Crystal  Space group  Case  Theory  Formation energy per atom [eV per atom]
Nd(CO3)2  C2/c  -  r²SCAN  -2.00
Co3NiSn2  P21/m  -  r²SCAN  0.18
RuTaO5  Pbam  -  r²SCAN  -1.96
ScGa4  I4/mmm  spin-restricted  r²SCAN  -0.39